First-principles data

At the RPA@r²SCAN level, tetragonal C₂CuRb (space group #123) shows an E_form of 0.2 eV/atom.

According to MS-PBEl, hexagonal Au₂BaSi₂Sr (space group #187) (SL with (m, n) = (3, 3)) (remark: doubtful: it includes the strain energy of another functional's geometry) has an E_form of -0.6 eV/atom.

According to PBEsol, Rb2Al2BiAsH2 (space group Pm) (1 + 1 superlattice) has an E_form of -0.3 eV/atom.

At the r2SCAN level, orthorhombic BrClCrFIn (space group #25) (SL with (m, n) = (2, 2)) shows an E_form of -1.5 eV/atom.